| Crystal | System | Functional | Remark | WF [eV] |
|---|---|---|---|---|
| florenskyite (FePTi) | (001) surface, 13.4 Å thick | r²SCAN | doubtful | 3.9 |